DFT (r2SCAN) gives TiNbIr2Co2 (#38) a density of states within about 0.4 eV of the Fermi level of 0.659 states/eV per atom and an energy of mixing from NbIrCo and TiIrCo in the P63/mmc structure of -5.287 meV/atom.
r²SCAN+D3(BJ) predicts that Sn3Ge2 (#119) has a density of states within about 0.4 eV of the Fermi level of 0.062 states/eV per atom.
hybrid DFT (HSE06) gives MgLaNi2Si2 (#12) a density of states within about 0.4 eV of the Fermi level of 0.465 states/eV per atom.
r²SCAN+SOC predicts that Ge replacing C in HfTa2AlC2 (#194) (sublattice concentration 1/16) has a density of states within about 0.4 eV of the Fermi level of 0.267 states/eV per atom.
r²SCAN+D3(BJ)+SOC gives LaRhGa (P63/mmc) a density of states within about 0.4 eV of the Fermi level of 0.694 states/eV per atom.
SCAN+rVV10 predicts that a neutral vacant Mo site (next to 8 Mo) in NbW2Mo5 (#139) (supercell size: 32 atoms) has a density of states within about 0.4 eV of the Fermi level of 0.573 states/eV per atom.
r²SCAN+rVV10 gives a neutral Te-on-Sn antisite (site 2 of 2) in Sn3Te4 (R-3m) (28-atom cell) a density of states within about 0.4 eV of the Fermi level of 0.453 states/eV per atom.
DFT (r2SCAN) predicts that a neutral vacant Ta site in TaNb3VN5 (#38) (supercell size: 50 atoms) has a density of states within about 0.4 eV of the Fermi level of 0.190 states/eV per atom, a spin polarisation near the Fermi level of 5.48 %, a net spin moment of the cell of 0.984 μB and a largest spin moment on one atom of 0.535 μB.